{"compound": "monoclinic RbNaMgO2", "space_group": "C2/c, #15", "system": "(001) surface, thickness t = 6.9 Å", "method": "HLE16", "theoretical lowest direct bandgap [eV]": 2.612}
{"compound": "LiNbO3-type MgTiO3", "system": "iridium atom occupying a magnesium lattice site, on 1 of 8 sublattice sites", "method": "DFT-LDA", "remark": "doubtful: it includes the strain energy of another functional's geometry", "substitution energy [eV]": 6.8}